Calculated properties

Fe₂Pt₅Ni₃ (No. 12), -2% uniaxial strain along [010]
functional: EAM (force field)
strain energy: 1.132 meV/atom
uniaxial tensile stress (negative in compression): -1.391 GPa

AuPbBi (No. 156), +2% biaxial strain in the (0001) plane, other dimensions held
functional: PET-OMat-S (machine-learned potential)
strain energy: 2.886 meV/atom
average in-plane stress (tensile positive): 0.475 GPa

In₂Ga₄Te₅Se (No. 8), +1.5% biaxial strain in the (010) plane
functional: PET-MAD-S 1.6+D3(BJ) (machine-learned potential)
strain energy: 2.001 meV/atom
average in-plane stress (tensile positive): 0.671 GPa

1T-platinum disulfide (No. 164), +3.38% shear strain between [1-100] and [0001]
functional: vdW-DF-cx
remark: doubtful: it relaxed to a cell whose proportions differ from the given one's by over 8%
strain energy: 3.026 meV/atom
shear component of the stress tensor: 1.634 GPa

alpha-PbO2 (Pbcn), -0.8% uniaxial strain along [001]
functional: GGA-PBEsol
strain energy: 0.398 meV/atom
uniaxial tensile stress (negative in compression): -0.978 GPa

KCO2H (Cmcm), +2% biaxial strain in the (100) plane
functional: PET-OMat-S (machine-learned potential)
strain energy: 1.204 meV/atom
average in-plane stress (tensile positive): 0.633 GPa

rhombohedral potassium niobate, +0.75% shear strain between [11-20] and [1-100]
functional: GGA-PBEsol
strain energy: 0.160 meV/atom
shear component of the stress tensor: 0.523 GPa

L12 Pd₃Sn (No. 221), -3% biaxial strain in the (001) plane, other dimensions held
functional: GGA-PBEsol
strain energy: 38.11 meV/atom
average in-plane stress (tensile positive): -14.10 GPa

manganese diboride (No. 191), +1.2% uniaxial strain along [0001]
functional: MACE-MPA-0 (machine-learned potential)
strain energy: 0.662 meV/atom
uniaxial tensile stress (negative in compression): 2.444 GPa

Co₂WSi₃ (No. 115), +1.6% biaxial strain in the (001) plane
functional: SOGGA
strain energy: 7.994 meV/atom
average in-plane stress (tensile positive): 5.996 GPa

InGa₇Te₂Se₆ (No. 156), +2.4% biaxial strain in the (0001) plane
functional: r2SCAN+D3(BJ)
strain energy: 9.458 meV/atom
average in-plane stress (tensile positive): 2.389 GPa

WTiS₂Se₂ (No. 187), +2.4% biaxial strain in the (0001) plane
functional: DFT-LDA
strain energy: 14.03 meV/atom
average in-plane stress (tensile positive): 5.089 GPa

FeCo₉Pt₂ (No. 156), +2% biaxial strain in the (11-20) plane
functional: EAM (force field)
strain energy: 7.197 meV/atom
average in-plane stress (tensile positive): 5.005 GPa

Au2SnSb (P4/mmm), -0.8% uniaxial strain along [110]
functional: PET-MAD-S 1.6 (machine-learned potential)
strain energy: 0.591 meV/atom
uniaxial tensile stress (negative in compression): -0.988 GPa

YGe₂ (No. 141), -2% biaxial strain in the (001) plane
functional: PET-OMat-S (machine-learned potential)
strain energy: 8.041 meV/atom
average in-plane stress (tensile positive): -3.083 GPa

carbonyl sulfide (No. 160), -1% biaxial strain in the (10-10) plane
functional: rVV10
strain energy: 0.332 meV/atom
average in-plane stress (tensile positive): -0.268 GPa